Calculations on P-site F (F_P) in zinc-blende InP (uncharged, F shifted off its lattice site, akin to an interstitial next to a vacancy, 1E20 defects per cm³) with r2SCAN + T-matrix and Boltzmann transport (remark: this method missed its lab check; rough, as an atom is too loosely held to be harmonic) yield a mean inverse phonon lifetime at 0.5 THz from the defect mass difference alone of 0.00054 ns⁻¹, a mean inverse phonon lifetime at 1 THz from the defect mass difference alone of 0.011 ns⁻¹, a mean inverse phonon lifetime at 1.5 THz from the defect mass difference alone of 0.091 ns⁻¹, a mean inverse phonon lifetime at 2 THz from the defect mass difference alone of 0.47 ns⁻¹ and a mean inverse phonon lifetime at 3 THz from the defect mass difference alone of 0.35 ns⁻¹.
With scalar-relativistic ωB97M-V, we obtain for the niobium–technetium neutral-atom pair in isolation (ΔE = E_pair − ΣE_atom, lowest electronic state identified) (remark: not checked against measurements) an interaction potential at an internuclear distance of 1.3 Å of 31.91 eV, an interaction potential at an internuclear distance of 1.4 Å of 15.74 eV, an interaction potential at an internuclear distance of 1.5 Å of 6.133 eV, an interaction potential at an internuclear distance of 1.6 Å of 0.703 eV, an interaction potential at an internuclear distance of 1.8 Å of -3.308 eV and an interaction potential at an internuclear distance of 2 Å of -3.672 eV.
Calculations on the reaction O(surface) + 2 HF(g) → 2 F(surface) + H2O(g) on fluorinated ZnO(0001) (wurtzite, starting from 5.6 bridging F/nm², 3.7 O/nm² removed, 2 F added per removed O) (in-plane supercell area: 1.08 nm2) with rev-vdW-DF2//r2SCAN+rVV10 (remark: not checked against measurements; the polar slab has an unscreened field) yield a mean differential reaction energy over the range from zero to this coverage of -1.45 eV and an average reaction energy from 2.8 per nm² to this coverage of -1.34 eV.
Calculations on an O vacancy with added N near the interface of amorphous HfO2 on amorphous In3GaZn2O8 (0.5 Å into the amorphous In3GaZn2O8 from interface 2) with DFT-r2SCAN (remark: one site in one model; one charge is only metastable; the glass itself may hold the carrier; the same calculation in HSE06 missed its lab check) yield a +1/0 trap level above the valence band edge of amorphous In3GaZn2O8 of 1.24 eV.
With optB88-vdW//rev-vdW-DF2, we obtain for the reaction of gaseous TiBr4 with 3/2 Si2H6(g) to give solid TiSi, 2 SiBr2(g) and 9/2 H2(g) (remark: this method missed its lab check, putting depositions too far uphill) a ZPE-uncorrected reaction energy (electronic energies only) of 2.83 eV, a ΔG_rxn (200 °C, each gas at 1 bar) of 0.35 eV, a ΔG_rxn (300 °C, each gas at 1 bar) of -0.11 eV and a ΔG_rxn (400 °C, each gas at 1 bar) of -0.58 eV.
With scalar-relativistic PBE0, we obtain for the carbon–lanthanum neutral-atom pair in isolation (ΔE = E_pair − ΣE_atom, lowest electronic state identified) (remark: not checked against measurements) an interaction potential at an internuclear distance of 1.6 Å of -3.198 eV.
With r2SCAN+rVV10//PBE0-D3(BJ), we obtain for the gas-phase reaction Ni(dmap)2 → Ni(CH3NCH2CH(CH3)O)(dmap) + CH3 (dmap: 1-dimethylamino-2-propoxide) (remark: not checked against measurements; a ground state's spin is unsure) a Δ_rH(298 K) of 230.5 kJ mol⁻¹.
Calculations on the gas-phase reaction SiPh4 → SiPh3 + Ph with ωB97M-V//PBE0-D3(BJ) (remark: not checked against measurements) yield a bond dissociation energy at 298 K (as an enthalpy) of 431.0 kJ mol⁻¹, a Gibbs free energy of reaction at 298 K and 1 bar of 370 kJ mol⁻¹, a Gibbs free energy of reaction at 500 K and 1 bar of 326 kJ mol⁻¹ and a Gibbs free energy of reaction at 700 K and 1 bar of 283 kJ mol⁻¹.